Calculated properties

When an intact O2 molecule in the interstitial space of amorphous In–Ga–Zn oxide (In/Ga/Zn = 1/4/1) (at a site beside a void where it rests at charge 0 as a triplet O2 molecule, with O bonded to no metal, and O bonded to In at 2.62 Å, Fermi level at the conduction band minimum, against O2 gas) is calculated with DD-PBE0 (remark: a learned potential made the glass; not checked against measurements, and a related check on crystals missed; without dispersion; one site in one model), the E^f (q = -1) is -0.09 eV and the E^f (q = -2) is -1.38 eV.
We ran r²SCAN on an O vacancy near the interface of HfO2 on Si(001) (6.6 Å into the amorphous HfO2 from interface 2, the lower (001) face of Si against HfO2, at a site bonded to 3 Hf, Fermi level at the VBM of Si, against O2 molecules) (remark: one site in one model; not checked against measurements) and found that its defect formation energy E_f for q = +1 is 5.58 eV and its defect formation energy E_f for q = 0 is 6.52 eV.
When BH_ads on molybdenum (321) is calculated with rev-vdW-DF2 (remark: this method missed its lab check), the formation energy relative to BH3(g) and H2(g) is -2.09 eV.
We ran r²SCAN on oxygen interstitial (O_i) in amorphous Ga-Zn oxide with Ga:Zn = 2:1 (at a site where it rests at charge 0 as a peroxide ion, with O bonded to Zn at 1.94 Å, Ga at 2.20 Å, and O bonded to Ga at 1.90 Å, Zn at 2.00 Å, Fermi level at the conduction band minimum, against ½O2) (remark: a learned potential made the glass; not checked against measurements, and a related check on crystals missed; a single hole may be bound too weakly; one site in one model) and found that its E^f (q = -1) is 0.07 eV.
We ran HISS on a-In-Ga-Zn-O (In:Ga:Zn = 2:1:2) containing an O_i defect (at a site where it rests at charge 0 as a peroxide ion, with O bonded to Zn at 1.94 Å, Zn at 1.95 Å, and O bonded to Ga at 1.90 Å, Zn at 2.10 Å, Fermi level at the conduction band minimum, against ½O2) (remark: a learned potential made the glass; not checked against measurements, and a related check on crystals missed; a single hole may be bound too weakly; one site in one model) and found that its E^f (q = -1) is 0.21 eV.
We ran optB88-vdW//rev-vdW-DF2 on chain-C6 adsorbed on Ru/Si-terminated CsCl-type RuSi(110) (chain-C6: a chain of bare carbon atoms) (remark: the same calculation in rev-vdW-DF2 missed its lab check) and found that its formation energy relative to CH4(g) and H2(g) is 11.72 eV.
We ran r²SCAN on an intact N2 molecule in the interstitial space of amorphous In–Ga–Zn oxide (In/Ga/Zn = 10/1/1) (at a site beside a void where it rests at charge 0 as an N2 molecule, with N bonded to Zn at 2.26 Å, and N bonded to no metal, Fermi level at the conduction band minimum, against N2 gas) (remark: a learned potential made the glass; not checked against measurements; without dispersion; one site in one model) and found that its E^f (q = 0) is 0.39 eV.
We ran optB88-vdW//rev-vdW-DF2 on adsorbed Mo(CO)2 on β-phase Mo2N(001) with a mixed Mo–N termination (remark: the same calculation in rev-vdW-DF2 missed its lab check; the surface itself rearranges) and found that its ΔE_form (ref. Mo(s), CH4(g), H2O(g), H2(g)) is 2.38 eV.
We ran HSE06 on interstitial hydrogen near the interface between GeO2 and Ge(001) (6.3 Å into the Ge from interface 1, bonded to 2 Ge at charge +1, bonded to 1 Ge at charge -1, Fermi level at the VBM of Ge, against H2 molecules) (remark: one site in one model; not checked against measurements) and found that its defect formation energy E_f for q = +1 is 1.27 eV and its defect formation energy E_f for q = 0 is 1.79 eV.
We ran DD-PBE0 on substitutional F at the O site in a-InGaZnO with In:Ga:Zn = 3:1:2 (at an O site originally bonded to Zn at 1.96 Å, Zn at 2.05 Å, In at 2.11 Å, In at 2.31 Å, Fermi level at the conduction band minimum, against ½F2 and ½O2) (remark: a learned potential made the glass; not checked against measurements; one site in one model) and found that its E^f (q = +1) is -1.10 eV and its E^f (q = -1) is 0.11 eV.
When Ta(N(CH3)2)(NH3) adsorbed on N-terminated ε-TaN(10-11) is calculated with r²SCAN+rVV10//rev-vdW-DF2 (remark: the same calculation in rev-vdW-DF2 missed its lab check), the ΔE_form (ref. Ta(s), CH4(g), NH3(g), H2(g)) is -0.07 eV.
We ran r²SCAN on O interstitial defect in amorphous InGaZnO4 (at a site where it rests at charge 0 as a peroxide ion, with O bonded to Ga at 2.05 Å, and O bonded to In at 2.15 Å, In at 2.21 Å, In at 2.65 Å, Fermi level at the conduction band minimum, against ½O2) (remark: a learned potential made the glass; not checked against measurements, and a related check on crystals missed; one site in one model) and found that its E^f (q = 0) is 0.86 eV and its E^f (q = -2) is -0.33 eV.
When CCCC adsorbed on Si-terminated CoSi2(111) is calculated with RPBE//rev-vdW-DF2 (remark: the same calculation in rev-vdW-DF2 missed its lab check; the surface itself rearranges), the formation energy relative to CH4(g) and H2(g) is 9.02 eV.
When CH3N(CH)NH2_ads on tungsten (110) is calculated with r²SCAN+rVV10//rev-vdW-DF2 (remark: the same calculation in rev-vdW-DF2 missed its lab check), the ΔEf (vs. CH4(g), NH3(g), H2(g)) is 1.51 eV.
We ran rev-vdW-DF2 on SiH2Br adsorbed on the Si-terminated C54 TiSi2(111) surface (remark: this method missed its lab check) and found that its ΔEf (vs. SiH4(g), HBr(g), H2(g)) is -1.43 eV.
We ran optB88-vdW//rev-vdW-DF2 on RuO(acac) adsorbed on Ru(10-11) (acac: acetylacetonate) (remark: the same calculation in rev-vdW-DF2 missed its lab check) and found that its ΔE_form (ref. Ru(s), CH4(g), H2O(g), H2(g)) is 3.38 eV.
When CCHCCHC adsorbed on Co(0001) is calculated with rev-vdW-DF2 (remark: this method missed its lab check), the formation energy relative to CH4(g) and H2(g) is 6.14 eV.
When AlCpI adsorbed on Al/Sc-terminated Al3Sc(111) is calculated with RPBE//rev-vdW-DF2 (remark: the same calculation in rev-vdW-DF2 missed its lab check), the ΔE_form (ref. Al(s), CH4(g), HI(g), H2(g)) is 4.92 eV.
When P2 adsorbed on the Al/Ir termination of IrAl(110) is calculated with rev-vdW-DF2 (remark: this method missed its lab check; an adsorbate's atoms are at most weakly bonded to each other), the formation energy relative to PH3(g) and H2(g) is -2.64 eV.
We ran RPBE//rev-vdW-DF2 on Al(CH3)Cl adsorbed on the Al-terminated Al3Ta(110) surface (remark: the same calculation in rev-vdW-DF2 missed its lab check) and found that its ΔE_form (ref. Al(s), CH4(g), HCl(g), H2(g)) is -0.86 eV.
When self-trapped holes (a peroxide at charge +2) in amorphous In-Zn oxide (In:Zn = 1:1) (mean over sites at the top of the valence band, Fermi level at the conduction band minimum, against the perfect film) is calculated with r²SCAN (remark: a learned potential made the glass; not checked against measurements, and a related check on crystals missed), the E^f (q = +2) is 2.02 eV.
We ran HSE06 (relaxed in HSE06) on a peroxide-type STH defect (q = +2) in a-InGaZnO (In/Ga/Zn = 1/3/6) (on atoms within a few Å of an O site at the top of the valence band, originally bonded to Zn at 1.83 Å, Zn at 1.84 Å, Zn at 1.89 Å, Fermi level at the conduction band minimum, against the perfect film) (remark: a learned potential made the glass; not checked against measurements, and a related check on crystals missed; one site in one model) and found that its E^f (q = +2) is 4.53 eV.
We ran optB88-vdW//rev-vdW-DF2 on Al(N(CH3)2)I adsorbed on Al-terminated θ-CuAl2(001) (remark: the same calculation in rev-vdW-DF2 missed its lab check) and found that its ΔEf (vs. Al(s), CH4(g), NH3(g), HI(g), H2(g)) is -1.51 eV.
When atomic H adsorbed on Rh(111) precovered with 4.0 CO per nm² (1.01 nm² cell) is calculated with optB88-vdW//rev-vdW-DF2 (remark: the same calculation in rev-vdW-DF2 missed its lab check on clean surfaces), the energy of formation from H2(g) is -0.43 eV and the shift in adsorption energy vs. the clean surface (positive if weaker) is 0.03 eV.